DFT results

anatase (titania), bismuth replacing titanium (BiTi), spin magnetic moments of 0 and 1 μB in charge states +1 and 0, respectively by HISS (remark: one charge is never the lowest (negative U); such values missed their lab check) -> Franck–Condon shift dFC in charge state +1, from the geometry of charge state 0 1.18 eV, Huang–Rhys S of the final charge state +1 after a vertical transition at the geometry of charge state 0 17, effective phonon energy ħΩ in charge state +1, along the +1/0 configuration coordinate 63 meV, Franck–Condon shift dFC in charge state 0, from the geometry of charge state +1 1.10 eV, Huang–Rhys S of the final charge state 0 after a vertical transition at the geometry of charge state +1 17, effective phonon energy ħΩ in charge state 0, along the +1/0 configuration coordinate 57 meV